Computed values

Task: estimate the LAK on r2SCAN geometries result for an O atom (bonded to 1 In and 1 Ga; to 2 In and 1 Ga without the defect; 3.92 Å from the defect) at interstitial H (charge -1; as a hydroxyl; nearest metals In at 2.6 Å, In at 2.7 Å, In at 2.7 Å, In at 3.0 Å and In at 3.1 Å) in amorphous In-Ga-Zn oxide (In:Ga:Zn = 4:1:1) (remark: such values missed their lab check; a learned potential made the glass; it may ionize in a larger cell; metals trap two of the electrons, and in HSE06 such forms are almost never as stable as charge +1).
Answer: nuclear quadrupole coupling constant C_Q of ¹⁷O -4.33 MHz